HSE06 (partly with r²SCAN force constants) + T-matrix and Boltzmann transport gives the Te_C defect in 4H-SiC (space group P63mc) (polytype 4H, C_k site, neutral charge state, directional average) (remark: the same calculation in r2SCAN missed its lab check; from a small supercell, whose images affect the defect strongly) a n_defect for a 10% reduction in κL at room temperature of 8.9e+17 cm⁻³ and a n_defect for a 50% reduction in κL at room temperature of 2.7e+19 cm⁻³.